Simulation summary

HSE06 run on GaN, Re_Ga center, charge +1, spin 1/2, about Cs symmetry, nucleus: Ga with 4 N at 1.94 to 1.98 Å, 3.28 Å from the atom with the most spin, mean of 2 alike finished: ⁶⁹Ga quadrupole coupling constant = 8.56 MHz, asymmetry parameter of the electric-field-gradient (EFG) tensor = 0.27, net unpaired spin inside the atomic Voronoi polyhedron = 0.006 electrons, site-projected net spin of s character (PAW sphere) = 0.002 electrons, integrated p spin density inside the atomic PAW sphere = 0.004 electrons, d-orbital spin population in the atom's PAW sphere = 0.001 electrons